DFT results

When the recoil ejection of Mo from the surface of S-modified Mo(110) (4.8 S nm⁻² added to the bare surface) (kick along the outward normal to the Mo atom, which has 10 Mo-Mo and 1 Mo-S bonds to the surface and lies 1.83 Å below the highest atom, 0.84 nm² cell at 0 K, one trajectory after a recoil of 7.765 eV) is calculated with r2SCAN molecular dynamics, the site-projected magnetic moment of the Mo (atomic spheres) at 14.6 fs is 0.00 Bohr magnetons, the site-projected magnetic moment of the Mo (atomic spheres) at 27.32 fs is 1.60 Bohr magnetons, the site-projected magnetic moment of the Mo (atomic spheres) at 44.01 fs is 2.66 Bohr magnetons, the site-projected magnetic moment of the Mo (atomic spheres) at 62.56 fs is 3.45 Bohr magnetons, the site-projected magnetic moment of the Mo (atomic spheres) at 80.07 fs is 3.76 Bohr magnetons and the site-projected magnetic moment of the Mo (atomic spheres) at 104.26 fs is 4.09 Bohr magnetons.